Calculated properties

Task: estimate the PBE result for orthorhombic Al4P2AsSb (space group Amm2).
Answer: volumetric mass density 3.219 g/cm3, average distance from each atom to its closest neighbor 2.447 Å, unit cell dimension a 4.057 Å, cell parameter along the b axis 8.117 Å, unit-cell parameter c 11.48 Å and avg. NN distance at the Al site (4 neighbors) 2.488 Å

Q: What does PBEsol give for trigonal MnPtNi (space group P3m1) (remark: not the ground state)?
A: The ⟨ρλ⟩ (orientational average) is 6.470 10⁻¹⁶ Ω m², the resistivity–mean free path product in the basal plane is 5.709 10⁻¹⁶ Ω m² and the product of resistivity and electron mean free path along the c direction is 8.819 10⁻¹⁶ Ω m².

Q: What does HSE06 give for monoclinic MnSbTe3 (space group C2/m)?
A: The largest on-site spin moment is 3.857 μB.

Q: What does PBE give for tetragonal PbTiO2Se (space group P4/mmm) (on the lattice of PbTiO2S) (remark: doubtful)?
A: The elastic stiffness constant C44 is 26.92 GPa, the isotropic Poisson ratio (VRH) is 0.308, the speed of sound (longitudinal, polycrystalline) is 5.388 km s⁻¹, the polycrystalline transverse sound velocity is 2.840 km s⁻¹ and the θ_D from elastic constants is 377.3 K.

Q: What does PBEsol give for hexagonal LaH2F (space group P6/mmm) (-3% uniaxial strain along [11-20])?
A: The V/N is 16.8 Å³/atom.

Task: estimate the PBE result for Sn3GeO8 (space group P2).
Answer: V/N 11.9 Å³/atom

Q: What does PBE give for monoclinic CuGaSSe (space group Cc) (+1.5% biaxial strain in the (001) plane, other dimensions held) (remark: without LO-TO splitting)?
A: The highest optical phonon frequency at Γ is 301 cm^-1.

Task: estimate the PBEsol+U result for orthorhombic MnNiCl4 (space group Cmmm).
Answer: magnetic moment 0.50 μB per atom

Experimentally, CdSO4 (Pmn21) has a density of 4.69 g/cm³ (293 K).
Task: estimate the PBEsol result for orthorhombic cadmium sulfate (CdSO4) (space group Cmcm).
Answer: volumetric mass density 4.736 g/cm3, average distance from each atom to its closest neighbor 1.613 Å, unit cell dimension a 6.771 Å, cell parameter along the b axis 6.331 Å, unit-cell parameter c 6.821 Å and avg. NN distance at the Cd site (8 neighbors) 2.431 Å

Q: What does PET-OMat-S (machine-learned potential) give for tetragonal Mg6AuPd (space group P4/mmm)?
A: The elastic stiffness constant C44 is 43.63 GPa.

Q: What does PBEsol give for Si2GeO6 (space group C2) (remark: doubtful)?
A: The theoretical bandgap energy is 4.68 eV.

Task: estimate the PET-OMat-S (machine-learned potential) result for orthorhombic PtAgCuTa (space group Pmmm).
Answer: V/N 16.2 Å³/atom